* CuCoOSe (R3m): PET-MAD-S 1.6 (machine-learned potential) modulus of rigidity (Hill average) 37.73 GPa, Hill-averaged Young's modulus 102.6 GPa, elastic stiffness constant C11 165.6 GPa, elastic stiffness constant C12 66.20 GPa, elastic stiffness constant C13 84.99 GPa, elastic stiffness constant C33 370.5 GPa
* AlGa3N3P (No. 156): PET-MAD-S 1.6 (machine-learned potential) modulus of rigidity (Hill average) 78.05 GPa, Hill-averaged Young's modulus 199.8 GPa, elastic stiffness constant C11 249.1 GPa, elastic stiffness constant C12 98.02 GPa, elastic stiffness constant C13 90.14 GPa, elastic stiffness constant C33 309.3 GPa
* SnPbSr2O6 (No. 225): MACE-MPA-0 (machine-learned potential) modulus of rigidity (Hill average) 39.15 GPa, Hill-averaged Young's modulus 106.7 GPa, elastic stiffness constant C11 250.9 GPa, elastic stiffness constant C12 68.37 GPa, elastic stiffness constant C44 20.38 GPa, Hill-averaged Poisson ratio 0.362
* CdF2 (Fm-3m), on the lattice of HgF2: LDA modulus of rigidity (Hill average) 28.95 GPa, Hill-averaged Young's modulus 78.35 GPa, elastic stiffness constant C11 166.5 GPa, elastic stiffness constant C12 50.11 GPa, elastic stiffness constant C44 17.40 GPa; vs lab value: unstrained CdF2 (Fm-3m): shear modulus = 33 GPa; unstrained CdF2 (fluorite, Fm-3m): C11 = 186 GPa (single crystal, 300 K, ultrasonic), C12 = 66.2 GPa (single crystal, 295 K), C44 = 21.7 GPa (single crystal, 300 K, ultrasonic)